Calculated properties

When ordered Sn₀.₅Ge₀.₅O₂ (space group I4̄m2) (uniaxial strain ∥ [001]: +2.4%, transverse dimensions constant) is calculated with PBE+D3(BJ), the energy difference ΔE with respect to the unstrained lattice is 4.421 meV per atom and the uniaxial stress (tension positive) is 4.613 GPa. We ran non-SCC DFTB+LJ (tight binding) on a sheet of C (+2% in-plane uniaxial strain perpendicular to the shortest lattice vector) (remark: doubtful: the k-mesh, or the interpolation on it, may be too coarse; without LO-TO splitting) and found that its maximum zone-center phonon frequency (no LO-TO splitting) is 1708 cm-1.